iodine adatom layer on the Ti$_{5}$Si$_{3}$(0001) surface exposing both silicon and titanium, 1.44 nm² cell by rev-vdW-DF2 (remark: not checked against measurements) → ΔE$_{f}$ per adsorbate at 2.1 nm^-2 vs. I2(g), mean -2.97 eV, ΔE$_{f}$ per adsorbate at 4.2 nm^-2 vs. I2(g), mean -2.10 eV, ΔE$_{f}$ per adsorbate at 6.3 nm^-2 vs. I2(g), mean -1.75 eV, ΔE$_{f}$ per adsorbate at 7.6 nm^-2 vs. I2(g), mean -1.50 eV, ΔE$_{f}$ per adsorbate at 9.0 nm^-2 vs. I2(g), mean -1.22 eV